DFT results

zinc-blende AlAs [F4̄3m, no. 216], missing Al atom adjacent to O at the As position, -2 charge state, C_3v configuration | PBEsol at r2SCAN's lattice | O–Al separation averaged over 3 neighbours of the defect's oxygen atom (64-site supercell, single-k-point sampling) 1.926 Å